{"compound": "monoclinic HfO2", "space_group": "P2_1/c, No. 14", "system": "substitutional Os impurity at the Hf site, spin magnetic moments of 1 and 0 μB in charge states -1 and -2, respectively", "method": "DD-r²SCAN", "remark": "such barriers missed their lab check, and real ones can be far lower", "classical electron-capture energy barrier from the crossing of the configuration-coordinate curves, initial charge -1 [eV]": 0.06, "Eb (Marcus), electron capture, q = -1 [eV]": 0.02}